| compound | symmetry | method | remark | result | measured |
|---|---|---|---|---|---|
| Ni2UH6 | P6/mmm | r²SCAN | - | enthalpy of formation -0.30 eV per atom | - |
| DyPo2 | Cmcm | r²SCAN | 4f moments left out | total magnetic moment per atom 0.00 μ_B/atom | - |
| Sn5Rh3La2 | Ibam | r²SCAN | - | maximum local magnetic moment 0.24 μ_B; saturation magnetic polarisation Js 0.00 T; abs(P(EF)) 0.0 %; FM stabilisation energy against the most favourable competing order -1 meV per magnetic atom | - |
| RhScSi2 | Pnma | PBE | - | density ρ 5.53 g/cm3; energy above the convex hull of competing phases -44 meV per atom; cohesive energy 5.66 eV per atom; Fermi-level density of states 0.18 per eV per atom | density 5.62 g/cm³ (ordered YZn3 type, from lattice constants, X-ray diffraction) |
| MnOsO4 | P21/c | r²SCAN | - | total magnetic moment per atom 0.00 μ_B/atom | - |
| TaI3Br2 | P-1 | HSE06 | - | calculated energy band gap 1.99 eV | - |
| InSbTe3 | R3m | HSE06+D3 | - | enthalpy of formation -0.24 eV per atom | - |
| LiAuO2 | C2/m | r²SCAN | - | cell volume per atom 12.3 A^3/atom | - |